## rock-salt PbTe (Fm-3m)
DFT-PBEsol results
cell length a: 6.445 Å
D_calc: 8.308 g/cm^3
mean nearest-neighbor separation: 3.222 Å
measured: a = 6.461 Å (single crystal, undoped), density = 8.2 g/cm³ (altaite)

## CrNbSe4 (P-6m2)
rVV10 results
remark: doubtful
cell length a: 3.389 Å
unit-cell parameter c: 12.83 Å
D_calc: 5.997 g/cm^3
mean nearest-neighbor separation: 2.554 Å

## monoclinic Sc4TiN4P (Cm, monoclinic)
DFT-PBEsol results
cell length a: 10.70 Å
lattice parameter b: 3.183 Å
unit-cell parameter c: 8.129 Å
D_calc: 4.311 g/cm^3
mean nearest-neighbor separation: 2.161 Å
∠(a, c) of the conventional cell: 118.9 deg

## molybdenum(IV) selenide (MoSe2), two-dimensional structure
DFT-PBE results
cell length a: 3.321 Å
mean nearest-neighbor separation: 2.543 Å
thickness between the outermost atoms: 3.342 Å
shortest Mo–X distance (X in the first shell): 2.543 Å
longest center-to-vertex distance in the Mo coordination polyhedron: 2.543 Å

## Ag3Fe3MnO8 (R-3m)
PBE+U results
cell length a: 6.031 Å
unit-cell parameter c: 17.75 Å

## CsCl-type rhodium aluminide
DFT-r2SCAN results
cell length a: 2.978 Å
D_calc: 8.169 g/cm^3
mean nearest-neighbor separation: 2.579 Å
shortest Rh–X distance (X in the first shell): 2.579 Å
longest center-to-vertex distance in the Rh coordination polyhedron: 2.579 Å
measured: a = 2.986 Å (CsCl type), density = 8.1 g/cm³ (X-ray)

## cubic scandium tin oxide (Sc2Sn2O7) (Fd-3m, cubic)
DFT-PBEsol results
cell length a: 10.08 Å
D_calc: 5.693 g/cm^3
mean nearest-neighbor separation: 2.075 Å
shortest O–X distance (X in the first shell): 2.034 Å
longest center-to-vertex distance in the O coordination polyhedron: 2.183 Å

## CaSn2ZnO4 (I4mm), +2% biaxial strain in the (001) plane
PBE+D3(BJ) results
cell length a: 5.669 Å
unit-cell parameter c: 8.835 Å
D_calc: 4.759 g/cm^3
mean nearest-neighbor separation: 2.106 Å
shortest Zn–X distance (X in the first shell): 2.015 Å
longest center-to-vertex distance in the Zn coordination polyhedron: 2.015 Å

## rocksalt tantalum(IV) carbide
DFT-PBEsol results
cell length a: 4.443 Å
D_calc: 14.61 g/cm^3
mean nearest-neighbor separation: 2.222 Å
measured: a = 4.45 Å, density = 14.3 g/cm³ (face-centred cubic)

## monoclinic Sn2SSe3 (Pm, monoclinic)
PBE+D3(BJ) results
cell length a: 5.952 Å
lattice parameter b: 3.794 Å
unit-cell parameter c: 6.562 Å
D_calc: 5.675 g/cm^3
mean nearest-neighbor separation: 2.663 Å
∠(a, c) of the conventional cell: 90.02 deg

## orthorhombic tantalum arsenide (Ta3As5) (Pmmm, orthorhombic), 12 GPa
DFT-r2SCAN results
cell length a: 3.194 Å
lattice parameter b: 4.380 Å
unit-cell parameter c: 9.099 Å
D_calc: 11.97 g/cm^3
mean nearest-neighbor separation: 2.672 Å
shortest Ta–X distance (X in the first shell): 2.603 Å

## hexagonal Ba2Hf2P3Cl3 (P-6m2, hexagonal), (0001)-plane biaxial strain: -4.5%
DFT-PBEsol results
cell length a: 6.386 Å
unit-cell parameter c: 6.281 Å
D_calc: 6.220 g/cm^3
mean nearest-neighbor separation: 2.696 Å
shortest Hf–X distance (X in the first shell): 2.546 Å
longest center-to-vertex distance in the Hf coordination polyhedron: 2.754 Å